Simulation summary

rev-vdW-DF2 run on ZrSSe/PtSe2 heterobilayer (top/bottom) in AbC/CaB stacking, upper layer S-Zr-Se bottom to top, stacking listed bottom to top, anions in uppercase, layers strained to a common in-plane lattice constant (remark: not checked against measurements; sensitive to the choice of valence shells) finished: ΔE relative to AbC AbC stacking = 92.63 meV per unit cell, vertical distance between the nearest atomic planes of adjacent layers = 3.559 Å
r2SCAN + one-dimensional multiphonon theory with HSE06 coupling run on alpha-quartz SiO2 in P3221, Zr on Si's site next to a vacancy of Si, net spin 1 μB at charge -1 and 0 μB at charge -2 (remark: the same atoms are lower as another defect; it has rearranged away from the named sites; the repulsion is overstated; depends on where the coupling is taken; such values missed their lab check badly, and real capture can be far faster) finished: σ_n (direct multiphonon, 300 K, q = -1) = 8.9e-23 cm²
HSE06 + one-dimensional multiphonon theory run on beta-Si3N4, P–vacancy defect pair (P_Si–V_N), 3-coordinate N site, mean N–Si bond length 1.74 Å, spin-only moments 1 μB (charge +1) and 0 μB (charge 0) (remark: one charge is never the lowest (negative U); such values missed their lab check badly, and real capture can be far faster) finished: direct non-radiative multiphonon capture cross-section for holes at room temperature, defect initially in charge state 0 = 1.2e-15 cm², direct non-radiative multiphonon capture cross-section for holes at 150 K, defect initially in charge state 0 = 1.3e-15 cm², direct non-radiative multiphonon capture cross-section for holes at 450 K, defect initially in charge state 0 = 1.3e-15 cm², nonradiative hole capture coefficient at room temperature, direct multiphonon emission, for a centre initially in charge state 0 = 1.4e-08 cm³/s, activation energy of the hole capture cross section near 300 K for charge state 0 = 0.00 eV
rev-vdW-DF2 run on the reaction SiHI2* → SiI2* + H* on Si-terminated HfSi(210) (axes b < c < a) (remark: this method missed its lab check; an adsorbate has partly split) finished: reaction barrier measured from the adsorbed reactant = 0.49 eV
binary-encounter-Bethe (BEB) theory on G0W0 levels//ωB97X-D3(BJ) run on gaseous BF, name: boron monofluoride (remark: not checked against measurements) finished: k_ion (Maxwellian electrons, k_BT = 2 eV) = 5.9e-17 m³/s, k_ion (Maxwellian electrons, k_BT = 3 eV) = 5.1e-16 m³/s, k_ion (Maxwellian electrons, k_BT = 5 eV) = 3.4e-15 m³/s, k_ion (Maxwellian electrons, k_BT = 10 eV) = 1.8e-14 m³/s
r2SCAN+rVV10 run on untwisted (0°) bilayer GaSe under in-plane interlayer translation from AbbA BccB to AbbA CaaC, biaxially strained by -2%, stacking written from the bottom layer up, anion sites capitalized (remark: not checked against measurements; the shear stress is rough) finished: peak shear stress between the layers = 243 MPa
r2SCAN run on GB diffusion of Th in fcc Ir, Σ9 (221)[1-10] symmetric tilt boundary (remark: this method missed its lab check) finished: ΔE_seg (reference: most stable solute site in bulk Ir, negative = segregation favored) = -3.47 eV
r2SCAN run on amorphous In-Ga-Zn oxide (In:Ga:Zn = 2:1:3), Ga atom (bonded to 5 O; 3.29 Å from the defect) at two interstitial H from a split H2 (charge 0; as one H on metal and a hydroxyl; the metals nearest to either H are Zn at 1.7 Å, Zn at 1.8 Å, Zn at 2.2 Å, In at 2.6 Å and In at 2.8 Å) (remark: not checked against measurements; a learned potential made the glass; with the core hole its sign may differ) finished: initial-state contribution to the Ga 1s binding energy shift from the average over Ga atoms in the defect-free film = 0.10 eV, ΔE_B(Ga 1s, initial state) with respect to the same site in the defect-free cell = 0.03 eV
r2SCAN on r2SCAN+rVV10 geometries run on organosilicate glass (SiCOH) with one methyl group to each Si (modelled as Si22C22O33H66), one NO molecule, at one cell's bottleneck, centred 1.61 Å from the nearest atom of the undisturbed glass, closest contact O to H 2.47 Å (remark: not checked against measurements; the glass is a bond-switching model; the search can miss sites where the gas takes an electron or reacts; what the saddle joins is unconfirmed; a lower path may be missing; the top is approximate, as no saddle converged) finished: E_TS − E_gas for permeation (TS: highest point of the easiest path through the glass, gas: free-gas reference state) = 0.31 eV, diffusion barrier (highest point on the lowest-barrier path through the glass, relative to the lowest-energy site) = 0.39 eV
LC-ωPBE-D3(BJ)/SMD//B3LYP-D4 run on formation of SiH3(OH) and HfF(OH)(OSiH3)2 from HF and Hf(OH)(OSiH3)3 in aqueous solution, 1 mol dm⁻³ in pure water, undissociated forms, no explicit solvent (remark: checked against only a few measurements; the continuum hydrates HF too weakly) finished: Gibbs free energy change for the reaction at 25 °C = -36.6 kJ/mol
detailed balance with unit sticking on rev-vdW-DF2 run on Al(CH3CH(CH2)CH3)2(Me-amd) adsorbed on Al/Cu-terminated η2-CuAl(001) (axes b < c < a), Me-amd: N,N'-dimethylacetamidinate (remark: this method missed its lab check on binding energies; some starts fell apart, so it may be short-lived) finished: log₁₀ of the desorption rate coefficient in s⁻¹ at 200 °C = 1.1, log₁₀ of the desorption rate coefficient in s⁻¹ at 300 °C = 4.8, log₁₀ of the desorption rate coefficient in s⁻¹ at 400 °C = 7.3
r2SCAN run on Ge in Fd-3m, 30° Shockley partial dislocation with an Pd interstitial, Burgers vector 1/6⟨112⟩, line along ⟨110⟩, glide plane (111), core structure: glide set, with its core atoms paired along the line, one defect per 16.1 Å of line (remark: this method missed its lab check in Si) finished: segregation energy to the dislocation with E_F at VBM + 0.09 eV, sign chosen so that positive means attraction = 0.77 eV, segregation energy to the dislocation with E_F at VBM + 0.23 eV, sign chosen so that positive means attraction = 0.77 eV